r²SCAN gives tantalum iron boride (TaFe3B2) [P6/mmm, #191] (no spin) a bulk modulus B_0 of 304 GPa.